First-principles data

crystal  space group  method  bulk modulus [GPa]  experimental value
CaY2HfSe6  Fdd2  r²SCAN+rVV10  46  -
tetragonal Cu2S  -  r²SCAN  103  -
Mg11Ni24SnO36  Cmmm  r²SCAN+U  191  -
ZnGa2GeAs4  I-4  r²SCAN  71  -
LaAcO3  P3m1  r²SCAN  112  -
CaYGaGeO6  Pc  r²SCAN+rVV10  202  -
Li2BaHfS4  I-42m  r²SCAN+rVV10  41  -
Ba2HfO4  I4/mmm  r²SCAN+U  120  -
MnCo10Al9  P1  r²SCAN  167  -
Nb2O3  C2/c  r²SCAN  232  -
Ca2CdO3  Cmcm  r²SCAN  100  -
LiGdMg2(BF4)8  C2/m  r²SCAN+rVV10  24  -
LiAuAl2  Fm-3m  r²SCAN  96  -
CrGeTe3  R-3  r²SCAN+rVV10  30  bulk modulus = 48 GPa (298 K, Birch-Murnaghan fit with pressure derivative 4, high-pressure XRD)
La3AlC  Pm-3m  r²SCAN+rVV10  59  -
TiGeF6  P1  r²SCAN  12  -
ordered Hf0.5Zr0.5OS  P21  r²SCAN  147  -
VW6MnZn8Al16  Pm  r²SCAN+rVV10  153  -
In2Hf4N3  R-3m  r²SCAN  160  -
CsNdTe2  R-3m  r²SCAN  27  -
KNa2LaPd6B2  R-3m  r²SCAN  34  -
La2Sc2Sn2O  I4/mmm  r²SCAN  75  -
YTa26C27  Fm-3m  r²SCAN  330  -
Sr2Pt  Fm-3m  r²SCAN+rVV10  39  -